DFT results

Formula	Symmetry	Case	Method	Remark	Result
Co	P63/mmc	cleavage through a sheet of Ge on Co sites in the (0001) plane, 4.78 Ge per nm² or 1 per 4 primitive cells of the plane, neutral cell, cut between atomic planes 1.98 Å apart	GGA-PBEsol	-	energy per unit area to pull the two half-crystals rigidly apart by 0.25 Å 0.381 J/m^2; energy per unit area to pull the two half-crystals rigidly apart by 0.45 Å 0.970 J/m^2; energy per unit area to pull the two half-crystals rigidly apart by 0.51 Å 1.161 J/m^2; energy per unit area to pull the two half-crystals rigidly apart by 0.65 Å 1.604 J/m^2; energy per unit area to pull the two half-crystals rigidly apart by 0.9 Å 2.323 J/m^2; energy per unit area to pull the two half-crystals rigidly apart by 1.4 Å 3.343 J/m^2
TiO2 in its rutile form	-	(110) film clamped to the lattice of WO2, space group Imma	DFT-LDA	not checked against measurements	calculated E_gap 2.0 eV
atomic N adsorbed on bare β-Ga2O3(010)	-	coverage 0.73 per nm²	r2SCAN+rVV10	the surface is metastable, as it has a lower form; a bond of the surface opens	surface distortion energy 3.32 eV; adsorbate-surface interaction energy relative to the deformed fragments -5.63 eV; Ec^nl contribution to E_ads -0.08 eV; change in zero-point energy upon adsorption 0.11 eV; highest harmonic wavenumber of the adsorbate 1149 1/cm
loss of one H atom from adsorbed CHC to the surface, forming C2* and H*, on Si-terminated WSi2(112) in the tetragonal phase	-	-	r2SCAN+rVV10//rev-vdW-DF2	the same calculation in rev-vdW-DF2 missed its lab check; a much lower path may exist	barrier height from the adsorbed reactant to the transition state 1.91 eV
bare Ti(0001)	-	etch step CF4(g) → CF3 (on 3 Ti) + F (on 3 Ti) (CF4 breaking its C-F bond), 1.19 nm² cell	rev-vdW-DF2//r2SCAN+rVV10	not checked against measurements; its electronic state is in doubt; r2SCAN+rVV10's magnetism here may be an artefact	initial-state adsorption energy E_ads (negative values indicate binding) -0.11 eV; product energy with respect to the separated reactants -3.55 eV
loss of H from the side group of cyclo[C(C(C)(CH2))CHCHC(CH2)CHCH]* to the surface, giving cyclo[C(C(C)(CH))CHCHC(CH2)CHCH]* + H*, on Ru(0001)	-	-	harmonic transition-state theory on rev-vdW-DF2	this method missed its lab check on barriers	lg(k_fwd/s⁻¹) at 200 °C 7.1; lg(k_fwd/s⁻¹) at 300 °C 8.2; lg(k_fwd/s⁻¹) at 400 °C 9.0; log10 of the reverse rate constant in s⁻¹ at 300 °C, per site at unit coverages 8.2
the gas-phase dissociation Fe(OH)(Me-amd) → Fe(Me-amd) + OH	-	Me-amd: N,N'-dimethylacetamidinato	ωB97M-V//ωB97X-D3(BJ)	not checked against measurements; a ground state's spin is unsure	BDE at 0 K 4.83 eV
unsupported ultrathin film of rutile-phase TiO2 (P42/mnm) consisting of 3 cation planes parallel to (110)	-	clean surface	one-shot HSE06 on r2SCAN+rVV10 orbitals and geometries	this method missed its lab check; the k-mesh can miss a band edge	average bulk-referenced IP of the two surfaces 8.34 eV
reaction Ti(CH3)2(Cp)* → Ti(CH3)(Cp)* + CH3* on Si-terminated C49-TiSi2(021) (axes a < c < b)	-	-	rev-vdW-DF2	this method puts whole depositions too far uphill	ΔE of reaction with adsorbates at infinite separation -1.31 eV
CdMe2 adsorbed on bare Cu(111)	-	coverage 1.14 per nm², reacted: split into CdCH3 (on Cu) and CH3 (on Cu), 1 Cd-C bond opened	vdW-DF2	the same calculation in r2SCAN+rVV10 missed its lab check; other products may be lower	reactive adsorption energy from the gas (negative if exothermic) -0.64 eV
corundum (Al2O3)	-	O-site F complexed with Al-site Zn, charge 0, atom: F with 3 Al at 1.89 to 2.15 Å and 1 Zn at 2.36 Å, part of the defect	r²SCAN	-	QTAIM atomic charge of F in the ground state -0.93 e
wurtzite ZnO	P63mc	vacancy of Zn, charge 0, spin 1, about Cs symmetry, nucleus: Zn with 4 O at 1.93 to 2.01 Å, 2.01 Å from the atom with the most spin, mean of 2 alike	HSE	the isotropic part lacks core polarization	zinc-67 hyperfine interaction along the principal axis of weakest coupling -6.88 MHz; ⁶⁷Zn HFC tensor eigenvalue of intermediate magnitude -9.95 MHz; zinc-67 hyperfine interaction along the principal axis of strongest coupling -10.3 MHz
w-AlN	-	Al-site Ni, μ_tot(q = -1) = 2 μB, μ_tot(q = -2) = 1 μB	HSE	such energies were too low in their lab check	vertical luminescence energy for conduction-band electron capture, initial defect charge -1 0.20 eV; vertical defect-to-conduction-band transition energy, initial charge -2 1.54 eV; vertical emission energy for radiative capture of a hole by the defect in charge state -2 4.06 eV; vertical optical ionization energy, hole to the valence band, initial charge state -1 5.39 eV
Al(acac)(CH3)2 on the Ni(111) surface	-	acac: acetylacetonate	rev-vdW-DF2	this method missed its lab check on binding energies; some starts fell apart, so it may be short-lived	harmonic Gibbs free energy of adsorption at 10 Pa and 200 °C 0.21 eV; harmonic Gibbs free energy of adsorption at 10 Pa and 300 °C 0.54 eV; harmonic Gibbs free energy of adsorption at 10 Pa and 400 °C 0.86 eV
TiN	Fm-3m	randomly placed Ti vacancies, 5.8 per 100 lattice sites, or 12% of the Ti sites	r2SCAN on PBEsol geometries	-	approx. Ti share of PDOS(EF) 87 %; approx. N share of PDOS(EF) 13 %
S vacancy near the interface of amorphous Al2O3 on monolayer MoS2	-	1.5 Å into the monolayer MoS2 from interface 1, total charge 0, reaction: the S vacancy + H2 → 2 H on its cations	HSE06+D3(BJ)	one path at one site in one model; a lower spin state wasn't relaxed; not checked against measurements	energy of the transition state with respect to the neutral site plus free H2 0.51 eV